DFT results

We ran r2SCAN meta-GGA on Ni$_{12}$Dy$_{2}$P$_{7}$ in P$\bar{6}$ and found that its lightness (L*) is 73, its CIELAB red-green coordinate a* is 1, its CIE b* is 6 and its chroma C* is 6. We ran r2SCAN meta-GGA on ScSi$_{2}$ (scandium disilicide) in I4$_{1}$/amd and found that its imaginary part of the interband dielectric function at 0.5 eV is 71, its imaginary part of the interband dielectric function at 0.75 eV is 40, its imaginary part of the interband dielectric function at 1 eV is 22, its imaginary part of the interband dielectric function at 1.25 eV is 21, its imaginary part of the interband dielectric function at 1.5 eV is 16 and its imaginary part of the interband dielectric function at 2 eV is 20. We ran r2SCAN meta-GGA on Ba3Sc2O5Se in P4/mmm and found that its band gap pressure coefficient is 72.1 meV/GPa, its theoretical V(dE_g/dV) is -5.80 eV, its theoretical direct-gap volume deformation potential a$_{V}$ is -3.88 eV and its K is 80.5 GPa. When AlNiDy$_{3}$S$_{7}$ in P6$_{3}$ is calculated with r²SCAN shifted to the HSE06 gap, the refractive index n (λ → ∞) is 2.46, the ε$_{inf}$ is 6.06, the index of refraction at 589 nm is 2.59, the long-wavelength Δn is 0.031, the Δn at 589 nm is 0.058 and the Abbe coefficient is 14. When C$_{12}$H$_{14}$Cl$_{4}$N$_{2}$Pt in P$\bar{1}$ is calculated with HSE06 hybrid DFT, the theoretical minimum direct band gap is 3.31 eV, the bandgap calculated with spin–orbit coupling (SOC) is 3.01 eV and the theoretical smallest same-k valence-to-conduction gap with SOC is 3.03 eV. When Pt$_{2}$Sc$_{2}$Sr in I4/mmm is calculated with r2SCAN meta-GGA, the formation enthalpy is -1.07 eV/atom. We ran r2SCAN meta-GGA on LaBa in P4/nmm and found that its unscreened intraband plasma energy is 2.67 eV, its smallest principal value of unscreened ħω_p is 2.13 eV, its lowest plasmon energy ħω_pl is 7.89 eV, its plasmonic quality factor −ε$_{1}$/ε$_{2}$ at 633 nm is 0.50, its total solar absorptance of an opaque surface is 39 % and its visible light transmittance of a 10 nm film is 34 %. We ran r2SCAN meta-GGA on NaPuO$_{5}$P in C2/c and found that its hole effective mass along c is 2.0 m₀. We ran r²SCAN+rVV10 on C$_{14}$H$_{12}$InN$_{5}$O$_{8}$ in Aea2 and found that its mean atoms-in-molecules (AIM) charge on In is 2.00 e, its mean atoms-in-molecules (AIM) charge on C is 0.70 e, its mean atoms-in-molecules (AIM) charge on O is -1.24 e, its mean atoms-in-molecules (AIM) charge on N is -0.77 e and its mean atoms-in-molecules (AIM) charge on H is 0.17 e. When BaCuSi in P213 is calculated with r2SCAN meta-GGA, the ħω_p is 2.04 eV, the √⟨v_F²⟩ is 2.96 ×10⁵ m/s and the resistivity–mean free path product (ρλ) is 37.6 ×10⁻¹⁶ Ω m². We ran r2SCAN meta-GGA on ordered Hf$_{0.5}$Ti$_{0.5}$Sb$_{0.5}$As$_{0.5}$ in P6$_{3}$mc and found that its V$_{zz}$(As) is 2.09 ×10²¹ V/m², its quadrupole asymmetry parameter for arsenic is 0.00, its magnitude of the As quadrupole coupling constant is 15.7 MHz and its highest nuclear quadrupole resonance frequency of arsenic is 7.85 MHz. We ran r2SCAN meta-GGA on TiNbPt6 in P4/mmm and found that its shortest Pt–Pt bond length is 2.78 Å, its shortest Ti–Pt bond length is 2.78 Å and its shortest Nb–Pt bond length is 2.79 Å. When LiAu(IO3)4 in P-1 is calculated with r²SCAN+rVV10 shifted to the HSE06 gap, the direct absorption edge (α = 1 μm⁻¹) is 3.26 eV, the theoretical absorption threshold measured from the band-gap energy is 0.17 eV, the direct absorption edge (α = 10 μm⁻¹) is 3.66 eV, the optical absorption coefficient for vertical transitions at a wavelength of 589 nm is 0.00 per μm and the photovoltaic efficiency limit of a 0.5 μm film from direct optical transitions is 2.3 %. We ran r2SCAN meta-GGA on CaTa2Al4 in I4/mmm and found that its imaginary part of the interband dielectric function at 0.5 eV is 40, its imaginary part of the interband dielectric function at 0.75 eV is 39, its imaginary part of the interband dielectric function at 1 eV is 38, its imaginary part of the interband dielectric function at 1.25 eV is 27, its imaginary part of the interband dielectric function at 1.5 eV is 17 and its imaginary part of the interband dielectric function at 2 eV is 16. We ran r2SCAN meta-GGA on Hg$_{2}$RbFr$_{2}$F$_{7}$ in I4/mmm and found that its shortest Hg–F bond length is 2.25 Å, its shortest Fr–F bond length is 3.06 Å and its shortest Rb–F bond length is 3.14 Å. When IrGaCl$_{6}$ in C2 is calculated with r²SCAN+rVV10, the cell volume per atom is 22.5 Å³/atom. We ran r²SCAN+rVV10 on C8N2F4 in P212121 and found that its valence-band separation E$_{v1}$ − E$_{v2}$ is 0.00 eV. When Ba9Pt2Au4 in P-3c1 is calculated with r2SCAN meta-GGA, the DOS(E$_{F}$) is 0.60 per eV per atom. We ran r2SCAN meta-GGA on Ir$_{7}$Rh in Fm$\bar{3}$m and found that its K$_{0}$ is 367 GPa. When CuRh$_{4}$Ca$_{2}$Sb$_{3}$ in P$\bar{4}$m2 is calculated with r2SCAN meta-GGA, the magnitude of the Cu quadrupole coupling constant is 2.54 MHz and the highest nuclear quadrupole resonance frequency of copper is 1.27 MHz. When Ag2Cr3NbS8 in C2 is calculated with r2SCAN meta-GGA, the conduction-band density-of-states effective mass is 0.47 m₀, the effective density of states at the conduction band edge at 300 K is 8.1e+18 cm⁻³, the energy offset of the next same-spin conduction band is 0.11 eV, the separation between E$_{c}$↑ and E$_{c}$↓ is 0.03 eV, the effective mass (holes) is 0.58 m₀ and the hole DOS effective mass is 0.40 m₀. When CuBi$_{2}$TlS$_{4}$ in Cmcm is calculated with r²SCAN+rVV10, the theoretical minimum direct band gap is 0.64 eV and the bandgap calculated with spin–orbit coupling (SOC) is 0.20 eV. When ZnMo$_{2}$C in R3m is calculated with r2SCAN meta-GGA, the C$_{11}$ is 334 GPa, the C$_{12}$ is 84.9 GPa, the C$_{13}$ is 156 GPa, the C$_{33}$ is 294 GPa, the C$_{44}$ is 125 GPa and the C$_{14}$ is -11.4 GPa. When PuTh$_{2}$P$_{3}$ in Immm is calculated with r2SCAN meta-GGA, the per-atom electron population of the occupied P(3p) states is 3.6 and the mean energy of the filled phosphorus 3p states measured from the Fermi level is -2.99 eV.